{"formula": "interstitial-type O defect near the boundary of non-crystalline HfO2 on non-crystalline InGaZnO4", "case": "0.5 Å into the amorphous HfO2 from interface 1, bonded to 1 O + 1 Zn at charge +2, bonded to 1 Hf + 1 In + 1 Zn at charge -2", "xc": "HSE06", "remark": "one site in one model; its depth differs with its charge; this method missed its lab check", "17O isotropic hyperfine interaction at the main spin-bearing atom, charge state -1 [MHz]": -57.0}
{"formula": "interstitial-type O defect near the boundary of non-crystalline Al2O3 on non-crystalline InGaZnO4", "case": "2.3 Å into the amorphous Al2O3 from interface 1, bonded to 1 Al + 1 In + 1 O at charge +1, bonded to 2 Al + 1 In at charge -2", "xc": "HSE06", "remark": "one site in one model; this method missed its lab check", "17O isotropic hyperfine interaction at the main spin-bearing atom, charge state +1 [MHz]": -54.9}
{"formula": "Ga vacancy with added 3 H near the interface of amorphous SiO2 on amorphous InGaZnO4 (model 2)", "case": "in the amorphous InGaZnO4, 2.4 Å away from interface 1", "xc": "HSE06", "remark": "one site in one model; this method missed its lab check", "17O isotropic hyperfine interaction at the main spin-bearing atom, charge state +3 [MHz]": -47.0}
{"formula": "interstitial-type O defect near the boundary of non-crystalline HfO2 on non-crystalline In3GaZn2O8", "case": "1.8 Å into the amorphous In3GaZn2O8 from interface 1, bonded to 1 Hf + 1 In + 1 O at charge +2, bonded to 2 Hf + 1 Zn at charge -2", "xc": "HSE06", "remark": "one site in one model; its depth differs with its charge; this method missed its lab check", "17O isotropic hyperfine interaction at the main spin-bearing atom, charge state -1 [MHz]": -48.8}
{"formula": "interstitial O near the interface of amorphous HfO2 on amorphous InGaZn4O7", "case": "4.3 Å into the amorphous HfO2 from interface 1, bonded to 2 Hf + 1 O at charge +2, bonded to 3 Hf at charge -2", "xc": "HSE06", "remark": "one site in one model; this method missed its lab check", "17O isotropic hyperfine interaction at the main spin-bearing atom, charge state -1 [MHz]": -54.9}
{"formula": "O vacancy decorated with 2 F atoms near the amorphous Al2O3/amorphous InGaZn4O7 interface", "case": "in the amorphous Al2O3, 0.2 Å away from interface 1", "xc": "HSE06", "remark": "one site in one model; this method missed its lab check", "17O isotropic hyperfine interaction at the main spin-bearing atom, charge state +1 [MHz]": -49.2}
{"formula": "interstitial-type O defect near the boundary of non-crystalline Al2O3 on non-crystalline InGa3Zn2O8", "case": "6.4 Å into the amorphous InGa3Zn2O8 from interface 2, bonded to 1 O at charge +2, bonded to 1 Ga + 2 In + 1 Zn at charge -2", "xc": "HSE06", "remark": "one site in one model; this method missed its lab check", "17O isotropic hyperfine interaction at the main spin-bearing atom, charge state +1 [MHz]": -50.3}